Within PBEsol+D3(BJ), Mg4ZnHgO6 (space group C2/m) (remark: doubtful: the cell and its end members may not have kept one structure) is found to have an alloy formation enthalpy from the C2/m parent compounds Mg5HgO6 and Zn5HgO6 of -3.474 meV per atom.